Calculated properties

With r²SCAN+rVV10, we obtain for C11H14N2OS (P-1, no. 2) a nearest neighbours (H–N) of 1.03 Å, a nearest neighbours (C–H) of 1.08 Å, a nearest neighbours (C–O) of 1.23 Å, a nearest neighbours (C–N) of 1.33 Å, a nearest neighbours (C–C) of 1.39 Å and a nearest neighbours (C–S) of 1.68 Å.

With r²SCAN+rVV10, we obtain for C10H7Br5O (P-1) a nearest neighbours (C–H) of 1.09 Å, a nearest neighbours (C–O) of 1.36 Å, a nearest neighbours (C–C) of 1.39 Å and a nearest neighbours (C–Br) of 1.88 Å.

Calculations on Ta5Mn4Ru (P4/mmm, no. 123) with r2SCAN yield a nearest neighbours (Ta–Mn) of 2.61 Å and a nearest neighbours (Ta–Ru) of 2.72 Å.

Calculations on Li2Fe2Mo3O12 (Pbcn, no. 60) with r²SCAN+U yield a nearest neighbours (Mo–O) of 1.74 Å, a nearest neighbours (Li–O) of 1.94 Å and a nearest neighbours (Fe–O) of 2.02 Å.

Calculations on TaPt3 (P63/mmc, no. 194) with r2SCAN yield a nearest neighbours (Pt–Pt) of 2.74 Å and a nearest neighbours (Ta–Pt) of 2.78 Å.

Calculations on K3Zn2F9 (P-3m1) with r2SCAN yield a nearest neighbours (Zn–F) of 1.89 Å and a nearest neighbours (K–F) of 2.79 Å.

Calculations on LiMoO2(PO4) (P21/c, no. 14) with r2SCAN yield a nearest neighbours (P–O) of 1.53 Å, a nearest neighbours (Mo–O) of 1.68 Å and a nearest neighbours (Li–O) of 2.01 Å.

Calculations on Cs4Cu3F10 (C2/m, no. 12) with r²SCAN+U yield a nearest neighbours (Cu–F) of 1.86 Å and a nearest neighbours (Cs–F) of 3.02 Å.

Calculations on CaMg2Zn3 (P63/mmc, no. 194) with r2SCAN yield a nearest neighbours (Zn–Zn) of 2.70 Å, a nearest neighbours (Mg–Zn) of 2.79 Å and a nearest neighbours (Ca–Zn) of 3.01 Å.

With r2SCAN, we obtain for Mg2Pd9Pt (P4/mmm, no. 123) a nearest neighbours (Mg–Pd) of 2.76 Å, a nearest neighbours (Pd–Pd) of 2.76 Å and a nearest neighbours (Pd–Pt) of 2.76 Å.

With r2SCAN, we obtain for ScMgZn4 (F-43m, no. 216) a nearest neighbours (Zn–Zn) of 2.57 Å, a nearest neighbours (Mg–Zn) of 3.03 Å and a nearest neighbours (Sc–Zn) of 3.03 Å.

Calculations on NbMnGe (Pnma) with r2SCAN yield a nearest neighbours (Mn–Ge) of 2.44 Å and a nearest neighbours (Nb–Ge) of 2.67 Å.

Calculations on Ti2ZnGa (Fm-3m, no. 225) with r2SCAN yield a nearest neighbours (Ti–Ga) of 2.71 Å and a nearest neighbours (Ti–Zn) of 2.71 Å.

With r2SCAN, we obtain for Y2IrAuC (P4/mmm) a nearest neighbours (Ir–C) of 1.92 Å, a nearest neighbours (Y–C) of 2.50 Å and a nearest neighbours (Y–Au) of 3.15 Å.

With r2SCAN, we obtain for K4GeO3(NH2)2 (P21/c) a nearest neighbours (N–H) of 1.02 Å, a nearest neighbours (Ge–O) of 1.75 Å and a nearest neighbours (K–O) of 2.58 Å.

With r²SCAN+rVV10, we obtain for C18H9Cl2F3N4O (P21) a nearest neighbours (H–O) of 1.00 Å, a nearest neighbours (C–H) of 1.08 Å, a nearest neighbours (C–N) of 1.16 Å, a nearest neighbours (C–F) of 1.34 Å, a nearest neighbours (C–O) of 1.34 Å and a nearest neighbours (N–N) of 1.34 Å.

With r2SCAN, we obtain for Hf4MnCo3 (Pmmm, no. 47) a nearest neighbours (Hf–Mn) of 2.70 Å and a nearest neighbours (Hf–Co) of 2.73 Å.

With r²SCAN+U, we obtain for Mn4O7F (Cc, no. 9) a nearest neighbours (Mn–O) of 1.79 Å and a nearest neighbours (Mn–F) of 1.97 Å.

Calculations on CaPd9In2 (P4/mmm, no. 123) with r2SCAN yield a nearest neighbours (Pd–Pd) of 2.79 Å, a nearest neighbours (Pd–In) of 2.81 Å and a nearest neighbours (Ca–Pd) of 2.85 Å.

With r²SCAN+rVV10, we obtain for Ba2AgBi (Fm-3m, no. 225) a nearest neighbours (Ba–Ag) of 3.61 Å and a nearest neighbours (Ba–Bi) of 3.61 Å.

With r²SCAN+U, we obtain for Ba2Y2CuPtO8 (Pnma) a nearest neighbours (Cu–O) of 1.97 Å, a nearest neighbours (Pt–O) of 2.01 Å, a nearest neighbours (Y–O) of 2.24 Å and a nearest neighbours (Ba–O) of 2.63 Å.

With r²SCAN+rVV10, we obtain for C14H10Cl4Fe2N8 (P21/c, no. 14) a nearest neighbours (N–H) of 1.03 Å, a nearest neighbours (C–H) of 1.08 Å, a nearest neighbours (C–N) of 1.32 Å, a nearest neighbours (H–Cl) of 1.98 Å, a nearest neighbours (Fe–N) of 2.11 Å and a nearest neighbours (Fe–Cl) of 2.39 Å.

With r2SCAN, we obtain for Ti3W3B4 (Amm2, no. 38) a nearest neighbours (B–B) of 1.84 Å, a nearest neighbours (Ti–B) of 2.36 Å and a nearest neighbours (W–B) of 2.36 Å.

Calculations on Cs3As (P63cm, no. 185) with r²SCAN+rVV10 yield a nearest neighbours (Cs–As) of 3.62 Å.